At the transition-state theory on RPBE with PBEsol's prefactor level, a single Mo adatom on the Cu_0.75Co_0.25 top layer of Cu(111) (remark: not checked against measurements; functionals disagree on its spin; the added element's arrangement is assumed; the prefactor is assumed, and may be tenfold off) shows a rate per path of exchange with a surface atom (25 °C) of 0.00028 s⁻¹, a rate per path of exchange with a surface atom (100 °C) of 0.47 s⁻¹, a rate per path of exchange with a surface atom (250 °C) of 2300 s⁻¹ and a rate per path of exchange with a surface atom (400 °C) of 250000 s⁻¹.